Q: What does N12-SX give for ordered Hf$_{0.75}$Zr$_{0.25}$Se$_{0.75}$Te$_{1.25}$ (P3m1) (pressurized to 1 GPa)?
A: The theoretical VBM–CBM gap is 0.00 eV.

Task: estimate the PBEsol+SOC result for rock-salt CoO (Fm$\bar{3}$m) (ε$_{biax}$ = +1.6% in the (110) plane) (remark: not the ground state).
Answer: DOS within ~0.2 eV of E$_F$ 1.862 states/eV per atom, maximum local spin moment 2.347 Bohr magnetons and maximum on-site orbital magnetic moment (absolute value) 0.158 Bohr magnetons
As measured, unstrained CoO (NaCl type, Fm-3m) has an ordered moment of 3.8 μB (for Co, extrapolated to 0 K).